DFT results

Compound & Case & Theory & Remark & Energy of mixing from Sc2Te3 and Sb2Te3 as such sheets [meV/atom] \\
\hline
Sc3Sb5Te12 & atomically thin sheet & GGA-PBEsol & doubtful: it includes the strain energy of another functional's geometry & -6.568 \\